Computed values

r²SCAN+rVV10 run on α-cristobalite SiO2(101) surface with a single-silanol density of 4.9 nm⁻², reaction O-GaEt2* + OH → O-GaEt(OH)* + Et (ligand's substitution by a radical; following O-H* + GaEt3 → O-GaEt2* + C2H6; the grafted Ga is bonded to one O and one OH of the surface), slab model with a 1.63 nm² lateral cell (remark: not checked against measurements; an electron probably moves on adsorption; the surface has already gained unpaired spins) finished: binding energy before reaction (negative if bound) = -2.28 eV